Computed values

Formula & Space group & System & Theory & Remark & Result & expt. \\
\hline
Ca$_3$OSi & Imma & - & DFT (r2SCAN) & - & formation energy from the elements -1.6 eV/atom & - \\
AlCuSeTe (010) surface & Cc & t$_{film}$ = 4.1 Å & MACE-MPA-0+D3(BJ) (machine-learned potential) & - & γ$_{surf}$ 0.5 J/m² & - \\
Mo$_3$Nb$_3$W$_2$ & P$\bar{1}$ & - & DFT-PBEsol & doubtful: it relaxed to a cell whose proportions differ from the given one's by over 8% & wavenumber of the lowest-lying optical phonon at the Brillouin zone centre (negative if imaginary) 97.05 cm^-1 & - \\
Mg8N4H3F & R-3m & - & optB88-vdW & doubtful & m$_h$* (harmonic average over directions) 0.919 mₑ & - \\
Ni$_2$Rh$_3$ & I4/mmm & neutral nickel antisite on the rhodium site ($\mathrm{Ni_{Rh}}$) (next to 8 Ni and 4 Rh), simulation box of 25 atoms & HSE12 & - & spin polarization near the Fermi level -36.16 %; M$_{tot}$ per cell 26.64 μB; maximum spin magnetic moment on a single atom 1.280 μB & - \\
CsHO & Pnma & (100) surface, 11.0 Å film & SevenNet-l3i5 (machine-learned potential) & - & γ$_{surf}$ 0.2 J/m² & - \\
BaRh$_2$Zn$_2$ (100) surface & I4/mmm & t$_{film}$ = 11.2 Å & DFT-PBEsol & - & γ$_{surf}$ 1.1 J/m² & - \\
Ca$_2$RuSi$_2$ & C2/m & - & r2SCAN+rVV10 & doubtful: it includes the strain energy of another functional's geometry & formation energy from the elements -0.6 eV/atom & - \\
Al$_5$Ni$_2$Ru$_3$ & P2/m & - & DFT-PBEsol & - & formation energy from the elements -0.7 eV/atom & - \\
hexagonal BaTiO3 & P63/mmc & Cu substituting for Ti (site 1 of 2), 1 in 6 & hybrid DFT (HSE06) & doubtful & calculated largest gap near E$_F$ 1.694 eV & undoped BaTiO3 (tetragonal, P4mm): band gap = 3.26 eV (298 K) \\
Co5Te6 & R-3 & - & DFT (r2SCAN) & doubtful: a missing or small moment may come from starting with too little spin, or none & incompressibility 102 GPa & - \\
Bi$_3$O$_7$Ta & C222$_1$ & tungsten at the tantalum position ($\mathrm{W_{Ta}}$), sublattice concentration 1/4 & DFT (r2SCAN) & - & M$_{tot}$ per cell 1 μB & - \\
ordered MoS$_{1.5}$Se$_{0.5}$ & R3m & arsenic at the selenium position ($\mathrm{As_{Se}}$) (site 1 of 2), sublattice concentration 1/6 & DFT (LDA) & doubtful: it includes the strain energy of another functional's geometry & substitution energy E$_{sub}$ 1.4 eV & - \\
Mo$_2$SSe$_2$Te & P3m1 & neutral sulfur vacancy ($\mathrm{V_{S}}$), simulation box of 24 atoms & r2SCAN+rVV10 & - & average outward displacement of the defect's nearest neighbors -0.004 angstrom; largest atomic shift in the host crystal 0.075 angstrom & - \\
Ta6MoW4Co & Imm2 & - & DFT-PBEsol & - & formation energy from the elements -0.1 eV/atom & - \\
Zr2TiGa2 & C2/m & Sc substituting for Ti, 1 in 7 & DFT-PBEsol & - & DOS within ~0.4 eV of E$_F$ 0.922 states/eV per atom & - \\
BrClCo$_2$Te$_2$ & Pmm2 & - & DFT (LDA) & - & maximum spin magnetic moment on a single atom 0.001 μB & - \\
Sc2SiSe & Cmcm & (001) surface, 7.4 Å film & hybrid DFT (HSE06) & - & calculated band gap 0.0 eV & - \\
Ga$_2$S$_3$ (010) surface & Cm & t$_{film}$ = 7.3 Å & DFT-PBEsol & - & average nearest-neighbor distance ⟨d$_{NN}$⟩ 2.221 angstrom; slab thickness between the outermost nuclei 8.131 angstrom; shortest nearest-neighbor distance 2.138 angstrom & - \\
Chevrel-phase Mo$_6$S$_8$U & - & chlorine at the sulfur position ($\mathrm{Cl_{S}}$) (3-fold site), doped with 6.25% chlorine & DFT (r2SCAN) & - & DOS within ~0.4 eV of E$_F$ 0.360 states/eV per atom; spin polarization near the Fermi level 64.04 %; M$_{tot}$ per cell 5.006 μB; maximum spin magnetic moment on a single atom 2.570 μB & - \\
ZrRuRhGa & F-43m & Hf substituting for Zr, 1 in 8 & DFT (r2SCAN) & - & unit-cell parameter a 6.261 angstrom; mean distance between the dopant and its 8 nearest neighbours 2.702 angstrom; per-atom volume change ΔV/V$_0$ -0.185 % & - \\
Au$_2$La$_8$Pt & - & thin film exposing the (110) face, around 10 Å in thickness, indices relative to the ordered structure's axes, outermost La exchanged for Y & vdW-DF3-opt2 & - & DOS within ~0.2 eV of E$_F$ 1.333 states/eV per atom & - \\
Ge$_2$Rh$_2$Tb (100) surface & I4/mmm & t$_{film}$ = 8.2 Å & DFT-PBEsol & - & DOS within ~0.2 eV of E$_F$ 1.868 states/eV per atom; spin polarization near the Fermi level -71.13 %; maximum spin magnetic moment on a single atom 5.825 μB & - \\
Al$_5$Mo & P6$_3$22 & - & DFT (r2SCAN) & - & DOS within ~0.4 eV of E$_F$ 0.175 states/eV per atom & - \\
AlNTi$_2$ MAX phase & - & lead at the titanium position ($\mathrm{Pb_{Ti}}$), doped with 2.78% lead & DFT (r2SCAN) & - & unit-cell parameter a 2.983 angstrom; c-axis lattice parameter 13.73 angstrom; mean distance between the dopant and its 3 nearest neighbours 2.661 angstrom; per-atom volume change ΔV/V$_0$ 1.295 % & - \\
Ga$_8$PtY$_2$ & P4/mmm & neutral platinum vacancy ($\mathrm{V_{Pt}}$), simulation box of 44 atoms & DFT (r2SCAN) & - & DOS within ~0.4 eV of E$_F$ 0.341 states/eV per atom & - \\
Al$_6$CoCu$_3$Ni$_2$ & Cmmm & cadmium at the aluminum position ($\mathrm{Cd_{Al}}$) (8-fold site), doped with 8.33% cadmium & DFT (r2SCAN) & - & DOS within ~0.4 eV of E$_F$ 0.292 states/eV per atom; spin polarization near the Fermi level -5.19 %; M$_{tot}$ per cell 1.27 μB; maximum spin magnetic moment on a single atom 0.706 μB & - \\
Cu$_4$GaY$_5$ & P4/mmm & - & r2SCAN+D3(BJ) & - & DOS within ~0.2 eV of E$_F$ 0.570 states/eV per atom & - \\
Ag$_2$Br$_2$Cl$_3$Cs$_3$ & Fmmm & iodine at the chlorine position ($\mathrm{I_{Cl}}$) (next to 6 Cs), sublattice concentration 1/9 & DFT-PBEsol & - & substitution energy E$_{sub}$ 0.5 eV & - \\
RhPd3As8 & R-3 & Au substituting for Pd, 1 in 6 & r2SCAN+D3(BJ)-ATM+SOC & doubtful: it includes the strain energy of another functional's geometry & substitution energy E$_{sub}$ 0.6 eV & - \\
Ga$_2$Mg$_3$PtY$_3$ & P31m & neutral yttrium vacancy ($\mathrm{V_{Y}}$), supercell size: 27 atoms, reference: pure elements & PET-OMat-S (machine-learned potential) & - & defect formation energy 3.0 eV & - \\
Si (110) surface & Ia$\bar{3}$ & 9.3 Å thick hydrogen-passivated film & DFT-PBEsol & - & z$_{max}$ − z$_{min}$ of the non-H nuclei in the slab 9.064 angstrom; minimum interatomic distance excluding H atoms 2.315 angstrom & - \\